crystal  symmetry  method  result
Cu1 Se4 W1  No. 13  r²SCAN  crystal density 7.384 g/cm3; mean nearest-neighbour distance 2.436 angstrom; lattice parameter a 5.484 angstrom; cell length b 7.408 angstrom; c 6.237 angstrom; conventional-cell β 91.07 deg
Se8 Ti4 V1  No. 12  GGA-PBEsol  crystal density 5.722 g/cm3; mean nearest-neighbour distance 2.504 angstrom; lattice parameter a 11.89 angstrom; cell length b 7.026 angstrom; c 8.458 angstrom; conventional-cell β 134.1 deg
Rb2Ag2HfTe4  C2/m  r²SCAN  crystal density 6.175 g/cm3; mean nearest-neighbour distance 3.026 angstrom; lattice parameter a 16.44 angstrom; cell length b 4.362 angstrom; c 8.601 angstrom; conventional-cell β 110.3 deg
Li5 Sc4 Zr1  No. 123  r²SCAN  crystal density 2.441 g/cm3; mean nearest-neighbour distance 2.990 angstrom; lattice parameter a 3.462 angstrom; c 17.36 angstrom; mean distance d_avg of the 8 nearest atoms from the Li site 3.001 angstrom